We ran LAK on r2SCAN geometries on an O atom (bonded to 3 In, 1 Ga and 1 Zn; to 3 In and 1 Ga without the defect; 2.79 Å from the defect) at an O vacancy (charge 0; the missing O was bonded to 1 In and 3 Zn; nearest metals Zn at 1.6 Å, In at 1.7 Å, Zn at 1.8 Å, Zn at 2.8 Å and Zn at 3.3 Å) in InGaZnO$_4$ in the amorphous phase (remark: such values missed their lab check; a learned potential made the glass; includes a lasting rearrangement of the glass) and found that its quadrupole coupling C_Q of ¹⁷O is -2.83 MHz.